crystal; symmetry; system; method; remark; result
HgZn3Ge2Te8; C2, #5; -; PET-OMAD-S (machine-learned potential); -; compression modulus 34 GPa
NiCrP; P-62m, #189; neutral P vacancy (VP) (9-fold site), 27-atom cell, from the pure elements; PBEsol; doubtful; E_f 3.05 eV
Hf5C4N(001) slab; I4/m, #87; 6.9 Å film; optPBE-vdW; -; WF 3.52 eV
GaHf5; Cmmm, #65; Ga-site Ge (GeGa), 1 in 6; HSE06; -; electronic density of states near the Fermi level (within about 0.4 eV) 0.773 states/eV per atom
palmierite-type Nb2Ba3O8; -; Nb-site Ge (GeNb), 1 in 4; HSE06; doubtful: it includes the strain energy of another functional's geometry; substitutional energy 6.48 eV
InNi2Y(10-10) slab; P6_3/mmc, #194; 11.3 Å film; r²SCAN; -; "mean nearest-neighbour (NN) spacing 2.568 Å; film thickness measured between the outermost atomic centers 9.561 Å; smallest interatomic separation 2.356 Å"
Mo2WSi6(001) slab; Fmmm, #69; 13.6 Å film; r²SCAN; -; γ_surf 2.29 J/m²
HgCd5SSe5; R3, #146; neutral Se vacancy (VSe) (site 3 of 3), 24-atom cell, from the pure elements; LDA; doubtful: it includes the strain energy of another functional's geometry; E_f 2.71 eV
RhMoTaTi; F-43m, #216; Mo-site Fe (FeMo), 1 in 8; r²SCAN; -; substitutional energy 0.69 eV
Al4InAs3Sb2(010) slab; Imm2, #44; 6.3 Å film; HSE12s; -; IP 5.29 eV
AuTi4SbN2; P-6m2, #187; Sb-site Sn (SnSb), 1 in 4; r2SCAN+SOC; -; electronic density of states near the Fermi level (within about 0.4 eV) 0.660 states/eV per atom
Sr3Al2SnO9; P-3m1; neutral Sr vacancy (site 2 of 2), 45-atom cell, from the pure elements; r²SCAN; -; E_f 10.04 eV
BaCs2I4(010) slab; C2/m, #12; 5.1 Å film; PBEsol; -; IP 6.07 eV
TaIr; P4/mmm; -; r2SCAN+SOC; -; heat of formation -0.65 eV atom⁻¹
SrHg3; P63/mmc; Ba substituting for Sr, 25% Ba; TM; -; electronic density of states near the Fermi level (within about 0.4 eV) 0.537 states/eV per atom
Au2Ba5O8; I4/mmm, #139; neutral O interstitial (O_i), 30-atom cell, from the pure elements; r2SCAN+rVV10; doubtful: it includes the strain energy of another functional's geometry; E_f 0.50 eV
strontium zinc oxide(11-20) slab; R-3m, #166; 5.7 Å film; vdW-DF-cx; -; IP 3.80 eV
SnTi6ZrSi3; R3m, #160; -; OFR2; -; "electronic density of states near the Fermi level (within about 0.4 eV) 0.881 states/eV per atom; mixing enthalpy with respect to R-3m ZrTi6Sn4 and R-3m ZrTi6Si4 -6.629 meV per atom"
Ag3Pd(100) slab; Pmmn, #59; 9.3 Å film; TASK; -; WF 4.08 eV
VHf2N2; C2/m, #12; -; SevenNet-0 (machine-learned potential); -; compression modulus 193 GPa
NbTa2TiC4(110) slab; P4mm, #99; 6.6 Å film; HSEsol; doubtful; electronic density of states near the Fermi level (within about 0.2 eV) 0.164 states/eV per atom
MoTaV2S8; P-6m2, #187; S-site Cl (Cl_S) (site 4 of 4), 1 in 24; rVV10; -; "electronic density of states near the Fermi level (within about 0.4 eV) 0.374 states/eV per atom; spin polarisation in the vicinity of the Fermi level -28.98 %; M_tot per cell 5.5 μB; largest atomic spin magnetic moment 0.822 μB"
NiRuCaSi2(100) slab; I-4m2, #119; 4.0 Å film; BLYP; -; WF 3.45 eV
Nb5TaP6; C2, #5; P-site Se (SeP) (site 1 of 4), 1 in 18; r²SCAN; -; "a 4.722 Å; b 11.50 Å; unit-cell edge length c 7.462 Å; average distance from the dopant site to its 6 nearest neighbors 2.594 Å; relative change in volume per atom 0.590 %"